formula; space group; method; result
tetragonal Ba₂Ir₃CuSn₄; #115; r²SCAN; resistivity × MFP, worst axis 51.0 ×10⁻¹⁶ Ω m²
orthorhombic Eu₃In₂O₇; #36; r²SCAN; "principal component of the electric field gradient at the indium site 2.48 ×10²¹ V/m²; In quadrupolar asymmetry parameter ηQ 0.51; In NQCC (absolute value) 46.2 MHz; max. NQR freq. (In) 7.54 MHz"
monoclinic KBaTaS₄; #11; r2SCAN+rVV10; "44 component of the elastic stiffness tensor in Voigt notation 7.1 GPa; 55 component of the elastic stiffness tensor in Voigt notation 13.5 GPa; 66 component of the elastic stiffness tensor in Voigt notation 6.2 GPa; 15 component of the elastic stiffness tensor in Voigt notation -9.9 GPa; 25 component of the elastic stiffness tensor in Voigt notation -0.8 GPa; 35 component of the elastic stiffness tensor in Voigt notation 0.0 GPa"
tetragonal LaPtAl₂Ge; #107; r²SCAN; DOS(EF) 0.25 per eV per atom
orthorhombic Sc₃IrIn₂; #65; r²SCAN; "colour parameter L* 75; a* 1; CIELAB b* 1; C* 1"
monoclinic iridium ditelluride; #5; r2SCAN+rVV10; "interband contribution to ε2 at 3 eV 17; interband contribution to ε2 at 5 eV 9.1"
tetragonal Ni₂AuAl₃; #123; r²SCAN; compression modulus 164 GPa
tetragonal CeIrIn₅; #123; r²SCAN; N(EF) with SOC 0.49 per eV per atom
rhombohedral MgPt(BO₃)₂; #148; r2SCAN shifted to the HSE06 gap; "static refractive index n(0) 2.04; electronic contribution to the dielectric constant 4.18; optical constant n at 589 nm 2.10; zero-frequency electronic birefringence Δn(0) 0.181; double refraction for 589 nm light 0.205; Abbe coefficient 25"
triclinic BaAuF₆; #2; r²SCAN; compression modulus 42 GPa
monoclinic Nb₄Cr₂Ga₃C₃; #15; r²SCAN; "average Bader volume per Nb atom 13.4 Å3; average Bader volume per Cr atom 10.4 Å3; average Bader volume per Ga atom 18.6 Å3; average Bader volume per C atom 11.0 Å3"
monoclinic K₂U₂ZrS₆; #12; HSE; calculated energy gap 0.24 eV
C12H10N2S2Sn; P-1; r2SCAN+rVV10; mean atomic volume 11.4 Å3/atom
trigonal Mg₃RhPt₂; #164; r²SCAN; "Rh 4d partial density of states at the Fermi level per eV per Rh atom 0.25; Pt 5d partial density of states at the Fermi level per eV per Pt atom 0.083"
monoclinic Na₃Ho₂SbSe₆; #12; r2SCAN+rVV10; VB1–VB2 splitting 0.47 eV
hexagonal cesium nickel trichloride; #194; r2SCAN+U+rVV10; splitting between the top valence band and the next same-spin band 0.00 eV